Simulation summary

MFM capacitor of o-phase (Pca21) Hf$_{0.5}$Zr$_{0.5}$O$_{2}$ (001) with its TaC(001) top and bottom electrodes shorted, 8 cation monolayers, chemically ordered, rocksalt TaC epitaxially strained to the ferroelectric, atomically sharp interfaces, monodomain, P referenced to the Fm-3m fluorite phase by r²SCAN+rVV10 (remark: not checked against measurements) -> avg. out-of-plane polar cation–anion offset (bulk) 0.29 Å